First-principles data

scission of surface-bound Mo(CH₂CHCH₂)₃(CH₂CHCH) into surface-bound Mo(CH₂CHCH₂)₃ and CH₂CHCH on Mo(110) was studied in optB88-vdW//rev-vdW-DF2 (remark: this method puts whole depositions too far uphill), where its reaction energy for separately adsorbed reactants and products equals -0.35 eV.
Within LAK ΔSCF on r2SCAN geometries, an O atom (neighbours Ga at 1.85 Å (which has 4 O), Ga at 1.87 Å (4 O), Zn at 2.09 Å (3 O); 3.16 Å from the defect) at an O vacancy (charge 0; the missing O was bonded to 1 In, 1 Ga and 2 Zn; nearest metals Zn at 1.6 Å, Ga at 1.8 Å, Zn at 1.8 Å, In at 2.9 Å and Zn at 3.4 Å) in amorphous 2:1:2 indium-gallium-zinc oxide (remark: not checked against measurements; a learned potential made the glass) is found to have a ΔBE(O 1s) relative to the O mean in the defect-free film of 0.13 eV.
the aqueous conversion of [MoO3F(H2O)]⁻ (distorted trigonal bipyramidal, singlet) to [MoO2F(OH)2]⁻ (square pyramidal, singlet) (balanced by liquid water) was studied in ωB97M-V/SMD//B3LYP-D4 with no outer waters (remark: not checked against measurements), where its standard free energy change ΔG° at 25 °C equals 5.9 kJ mol⁻¹.
The reaction InCH3(g) + H* → InH(CH3)* (insertion in a surface bond) at a surface Ga atom on GaN(0001) surface with hydrogen adatoms (θ(H) = 3/4, in-plane cell area 1.05 nm²) was studied in r2SCAN+rVV10 (remark: not checked against measurements), where its pre-reaction adsorption energy, negative when bound equals -2.35 eV.
an O vacancy near the interface of monoclinic HfO2(001) on amorphous SiO2 (0.6 Å into the amorphous SiO2 from interface 2, at a site bonded to 1 Hf + 1 Si) was studied in DFT-HSE06 (remark: one site in one model; this method missed its lab check), where its isotropic HFCC (177Hf) of the atom with the largest spin population, charge state -1 equals -31.4 MHz.
As on Si's site next to C on Si's site in diamond cubic Si (Fd-3m) (charge -1, C3v symmetry, local vibrational mode: the only one, 2-fold degenerate) was studied in DFT-r2SCAN, where its fraction of the mode's kinetic energy localized on the defect's C atom equals 0.81, its kinetic energy fraction of the mode localized on the larger contributor of the 2 Si neighbors at 1.86 Å from the defect C equals 0.07, its fraction of the mode's kinetic energy on a Si atom 1.86 Å from the defect's C atom (smaller fraction of 2 such atoms) equals 0.07 and its squared amplitude of the normalized mass-weighted eigenvector on a Si atom 1.88 Å from the defect C equals 0.06.
Within r2SCAN+rVV10, monoclinic (P21/c) HfO2 with Ti on 12.5% of the cation sites (clamped to the polar phase's (001) plane at -2% biaxial strain, in its own lowest orientation, one quasi-random Hf28Ti4O64 cell) (remark: not checked against measurements) is found to have an εr^S (static, mean) of 18.7, a static relative permittivity perpendicular to the film plane, strain held fixed, long axis along the normal and twofold axis lying in the plane of 15.5, an average high-frequency dielectric constant ε∞ of 4.88, a lowest eigenvalue of the clamped static dielectric tensor of 14.9, a median principal value of the static relative permittivity tensor, constant strain of 20.3 and a largest eigenvalue of the static dielectric tensor at fixed strain of 21.0.
Within PBE0-D3(BJ)//ωB97X-D3(BJ), the gas-phase dissociative ionization e⁻ + SnCl3(StBu) → SnCl3⁺ + StBu + 2 e⁻ (remark: not checked against measurements) is found to have a 0 K thermochemical threshold energy of 11.48 eV.
wurtzite AlN co-doped with Zn (8.33% of cation sites) and Hf (8.33% of cation sites) ((0001) epitaxial film, +2% biaxial strain, alloy modeled by one Al₄₀Zn₄Hf₄N₄₈ SQS) was studied in DFT-r2SCAN (remark: the same calculation in r2SCAN+rVV10 missed its lab check), where its ion-clamped dielectric constant perpendicular to c equals 4.64 and its optical dielectric constant along the c-axis equals 4.89.
A C atom (bonded to 2 H, O and C; one of 3 alike) of gaseous triethoxyphosphine (P(OEt)3) (isolated molecule) was studied in r2SCAN on r2SCAN+rVV10 geometries, where its initial-state Bader charge of C (no core hole) equals 0.51 e, its q_Bader(C) with the core hole (hole charge included) equals -0.57 e and its difference between the highest and lowest initial-state C 1s shifts of like atoms equals 0.18 eV.
The reaction N-H* + AlMe2(OiPr) → N-AlMe(OiPr)* + CH4 (first ligand exchange) on (101)-oriented SiO₂ in the α-cristobalite phase with a surface NH₂ concentration of 4.9/nm² (cell cross-section 1.63 nm² parallel to the surface) was studied in r2SCAN+rVV10 (remark: the surface is metastable, as it has a lower form), where its Bader partial charge of the reacting hydrogen atom at the transition state equals 0.41 e, its Bader partial charge of the reacting aluminum atom at the transition state equals 2.49 e and its Bader partial charge of the reacting carbon atom at the transition state equals -0.54 e.
Within ωB97M-V//PBE0-D3(BJ), the gas-phase reaction SnCl3(OSiH3) → SnCl3 + OSiH3 (remark: not checked against measurements) is found to have a reaction enthalpy for bond cleavage at 298 K of 368.3 kJ mol⁻¹, a reaction free energy at 298 K and 1 bar of 320 kJ mol⁻¹, a reaction free energy at 500 K and 1 bar of 285 kJ mol⁻¹ and a reaction free energy at 700 K and 1 bar of 250 kJ mol⁻¹.
MoO2Cl2 adsorbed on a full inhibitor layer of pivalic acid (bound by tBuCOOH + NH2* → C5H9O2* + NH3; 3.4 per nm²), less one molecule per cell, on amorphous Si3N4 with 4.3 NH2 and 4.3 NH per nm² (1.16 nm² cell) was studied in transition-state theory on HSE06-D3(BJ)//r2SCAN+rVV10 (remark: not checked against measurements; one patch of a glass that a learned potential made; the slab has a lower form; with estimated vibrations), where its activation energy for molecular desorption from the Arrhenius equation at 400 °C equals 1.15 eV, its log10 k_des (k_des in s⁻¹) for desorption of the intact molecule at 250 °C equals 7.9, its log10 k_des (k_des in s⁻¹) for desorption of the intact molecule at 400 °C equals 10.4 and its log10 k_des (k_des in s⁻¹) for desorption of the intact molecule at 550 °C equals 11.9.
the reaction CHCO* → CH* + CO* on Ru(10-15) was studied in harmonic transition-state theory on r2SCAN+rVV10//rev-vdW-DF2 (remark: the same calculation in rev-vdW-DF2 missed its lab check on barriers), where its log10 of the forward rate constant in s⁻¹ at 200 °C equals 6.6, its log10 of the forward rate constant in s⁻¹ at 300 °C equals 7.8, its log10 of the forward rate constant in s⁻¹ at 400 °C equals 8.7 and its log10 of the reverse reaction rate per site in s⁻¹ at unit coverages and 300 °C equals -0.3.
An O interstitial defect in wurtzite AlN (P6₃mc) (1 × 10²⁰ neutral defects per cubic centimeter) was studied in PBEsol (partly with r2SCAN force constants) + T-matrix and Boltzmann transport (remark: the same calculation in r2SCAN missed its lab check), where its mean phonon-defect scattering rate τ⁻¹ at a frequency of 2 THz equals 0.53 ns⁻¹, its mean phonon-defect scattering rate τ⁻¹ at a frequency of 3 THz equals 3.5 ns⁻¹, its mean phonon-defect scattering rate τ⁻¹ at a frequency of 4 THz equals 23 ns⁻¹, its mean phonon-defect scattering rate τ⁻¹ at a frequency of 6 THz equals 110 ns⁻¹, its mean phonon-defect scattering rate τ⁻¹ at a frequency of 8 THz equals 91 ns⁻¹ and its mean phonon-defect scattering rate τ⁻¹ at a frequency of 12 THz equals 52 ns⁻¹.
the gas-phase reaction Ca(OEt)2 → CaH(OEt) + MeCHO was studied in PBE0-D3(BJ) (remark: not checked against measurements), where its 298 K reaction enthalpy equals 229.2 kJ mol⁻¹ and its molar reaction entropy Δ_rS_m at 298 K and 1 bar equals 168 J/(mol K).
gaseous Hf(NH2)(NMe2)2⁻ (singlet, anion of: amidobis(dimethylamido)hafnium) was studied in ωB97X-D3(BJ), where its energy of zero-point vibrations equals 5.011 eV.
a substrate-free TiO₂ film (tetragonal rutile, P42/mnm) with (110) orientation and 4 layers of cations (zero adsorbate coverage) was studied in r2SCAN+rVV10 (remark: not checked against measurements), where its mean cation–O bond length for 2-coordinate O at the surface equals 1.81 angstrom, its mean net Bader charge of surface O coordinated to 2 metal atoms equals -1.02 e, its mean cation–O bond length for 3-coordinate O at the surface equals 1.97 angstrom and its mean net Bader charge of surface O coordinated to 3 metal atoms equals -1.21 e.
one Re atom on free-standing monolayer 1H-MoS2 with two neighbouring S vacancies in the upper face (where it lands from below) was studied in r2SCAN+rVV10, where its Bader charge on the Re atom equals 0.71 e, its site-projected moment of Re (Hirshfeld scheme) equals 1.00 μB, its total spin moment of the cell equals 1 μB, its d_min(Re–S) equals 2.21 angstrom and its d_min(Re–Mo) equals 2.97 angstrom.
Within detailed balance with unit sticking on rev-vdW-DF2, AlH₂I on Al/Ni-terminated NiAl(110) (remark: this method missed its lab check on binding energies) is found to have a log10(k_des/s⁻¹) at 200 °C of -4.1, a log10(k_des/s⁻¹) at 300 °C of -0.4 and a log10(k_des/s⁻¹) at 400 °C of 2.2.
the gas-phase reaction Sb(NMe2)3 + HF → SbF(NMe2)2 + HNMe2 was studied in transition-state theory on r2SCAN-D4//PBE0-D3(BJ) (remark: not checked against measurements; the reactants first form a complex; the barrier from the reactants' complex may be much higher; at the collision or kT/h limit), where its log10 of the reaction frequency per molecule (s⁻¹) in 100 Pa of co-reactant at 200 °C equals 6.9 and its log10 of the reaction frequency per molecule (s⁻¹) in 100 Pa of co-reactant at 300 °C equals 6.9.
An O atom (neighbours Zn at 1.98 Å (which has 4 O), In at 2.17 Å (5 O), In at 2.19 Å (5 O), In at 2.47 Å (6 O); 2.48 Å from the defect) at interstitial H (charge 0; as H on metal; nearest metals Zn at 1.7 Å, In at 2.2 Å, In at 2.8 Å, In at 3.0 Å and Ga at 3.2 Å) in amorphous 10:1:1 indium-gallium-zinc oxide was studied in LAK on r2SCAN geometries (remark: a learned potential made the glass; the structure isn't a minimum in HSE06; this form is never the stable one in HSE06), where its isotropic hyperfine interaction constant of the ¹⁷O nucleus equals -33.3 MHz, its smallest-magnitude principal value of the ¹⁷O hyperfine tensor equals -14.8 MHz, its ¹⁷O hyperfine principal value (intermediate in magnitude) equals -15.0 MHz and its principal value of A(¹⁷O) with the largest magnitude equals -70.1 MHz.
A Zn atom (bonded to 4 O at 1.89 to 2.08 Å) in amorphous In-Ga-Zn oxide (In:Ga:Zn = 2:2:1) (defect-free, quenched sample 2) was studied in r2SCAN with semicore states (remark: such values missed their lab check; a learned potential made the glass), where its ⁶⁷Zn C_Q equals 23.3 MHz.
a 3-atom W cluster on monolayer WS2 (lowest form found, unreacted with the surface) was studied in DFT-PBEsol (remark: the same calculation in r2SCAN+rVV10 missed its lab check; rests on an intact structure that is metastable against reacting with the surface; the flat form isn't level), where its average adatom–adatom binding energy per atom of the cluster, isolated-adatom reference (positive = attractive) equals 2.78 eV, its energy per atom above the bulk-metal reference equals 4.49 eV and its Eb/n relative to isolated gas-phase atoms (positive = bound) equals 4.65 eV.
Within rev-vdW-DF2, Ni_Mo in free-standing monolayer 2H-MoSe₂ is found to have a lowest-energy charge state for a mid-gap Fermi level of 0.00 e.
Ni(CH₂CHCH₂)₂(a) → Ni(CH₂CHCH₂)(a) + CH₂CHCH₂(a) at the Si-terminated NiSi₂(111) surface was studied in r2SCAN+rVV10//rev-vdW-DF2 (remark: the same calculation in rev-vdW-DF2 missed its lab check), where its intrinsic activation energy of the surface step, from the adsorbed reactant equals 0.15 eV and its transition-state energy referenced to the vapour-phase reactant equals -3.03 eV.
An N atom (bonded to 5 Ti at 2.06 to 2.15 Å and 1 Y at 2.87 Å; bonded to the added Y; in the electrode's outer plane) at Y on Hf's site (2.8 Å into the monoclinic HfO2(010) from the electrode's outer plane) in a stack of TiN(001)–monoclinic HfO₂(010)–TiN(001) sandwich structure was studied in LAK ΔSCF on r2SCAN geometries (remark: atoms' shifts narrowly missed their lab check; one small model of the interface; the stack has a lower, rebuilt form), where its change in the same atom's N 1s binding energy on introducing the defect equals -0.01 eV.
the Ti + As system (two neutral atoms in free space) (lowest-lying state found, measured from the free-atom dissociation limit) was studied in scalar-relativistic Hartree-Fock (remark: not checked against measurements), where its interatomic potential at 2 Å equals 2.023 eV.
polar orthorhombic Pca2₁ Hf₀.₅Zr₀.₅O₂ with a proton bound to O at the 180° domain wall on (010) (one defect of charge +1 per 53 Å² of wall, located at (0.25, 0.75, 0.25) of the non-polar parent cell, 3-coordinate oxygen site, cation species alternating plane by plane along c, tetragonal pattern conserved, polar layers in registry) was studied in r2SCAN+rVV10 (remark: not checked against measurements; the proton changes its anion as the wall passes; uncorrected for its images' field, which can attract the wall), where its abs(E_domain 1 − E_domain 2) of the defect equals 0.025 eV.
the gas-phase dissociation AlH2(OSiH3)⁺ → AlH2 + SiH3O⁺ (rearranged) was studied in ωB97M-V//ωB97X-D3(BJ) (remark: not checked against measurements), where its 0 K dissociation energy equals 1.66 eV.
An N atom (in C6H18N3Ti; bonded to 2 C and Ti; one of 2 alike) of the adsorbed product of the step O-H* + Ti(NMe2)4 → O-Ti(NMe2)3* + HNMe2 on amorphous InGaZnO₄ surface at a coverage of 6.9 OH per nm² (0.86 nm⁻² coverage) was studied in HSE06 ΔSCF on r2SCAN+rVV10 geometries (remark: its lab check passed, but had no case like this; one small patch, and a learned potential made the glass; the surface is metastable, as it has a lower form; the product may have lower forms), where its binding energy Eb of the nitrogen 1s level with respect to the vacuum level of the surface without adsorbates (calibrated to one measured line) equals 402.18 eV.
wz-Al₀.₇₅Sc₀.₂₅N with Si and compensating vacancies on 6.25% and 2.08% of the cation lattice sites, respectively ((0001) film, εxx = εyy = +2%, single SQS cell (Al₃₂Sc₁₂Si₃N₄₈), single ferroelectric domain) was studied in r2SCAN+rVV10 (remark: not checked against measurements), where its piezoelectric stress constant e33 equals 2.85 C m⁻², its piezoelectric stress constant e31 equals -0.50 C m⁻², its piezoelectric stress constant e15 equals -0.13 C m⁻² and its effective piezoelectric stress coefficient e31,f of a clamped film equals -2.21 C m⁻².